Calculated properties

wurtzite aluminium nitride, Ga_{Al}–N_{i} pair, charge +1, spin 1, about Cs symmetry, nucleus: N with 4 Al at 1.84 to 1.91 Å, 3.63 Å from the atom with the most spin, mean of 2 alike by PBEsol on HSE06 geometries -> ¹⁴N Fermi contact hyperfine constant 3.02 MHz, ¹⁴N anisotropic hyperfine constant b (A∥ = a + 2b) 0.94 MHz, ¹⁴N nuclear quadrupole coupling constant -0.44 MHz, atomic spin population (Voronoi partitioning) 0.033 electrons